{"compound": "an O vacancy near the interface of Al2O3 on 4H-SiC(0001)", "system": "1.8 Å into the amorphous Al2O3 from interface 2, the C face, (000-1), of 4H-SiC against Al2O3, at a site bonded to 3 Al", "method": "HSE06", "remark": "one site in one model; this method missed its lab check", "isotropic Al-27 hyperfine coupling constant of the atom with the largest spin density, charge state -1 [MHz]": -14.9}
{"compound": "oxygen vacancy near the interface of germanium (001) with Al2O3", "system": "3.4 Å into the amorphous Al2O3 from interface 2, the lower (001) face of Ge against Al2O3, at a site bonded to 3 Al", "method": "HSE06", "remark": "one site in one model; this method missed its lab check", "isotropic Al-27 hyperfine coupling constant of the atom with the largest spin density, charge state +1 [MHz]": 592.9}
{"compound": "vacant O site near the boundary between non-crystalline Al2O3 and non-crystalline SiO2", "system": "2.1 Å into the amorphous Al2O3 from interface 2, at a site bonded to 3 Al", "method": "HSE06", "remark": "one site in one model; this method missed its lab check", "isotropic Al-27 hyperfine coupling constant of the atom with the largest spin density, charge state -1 [MHz]": 171.6}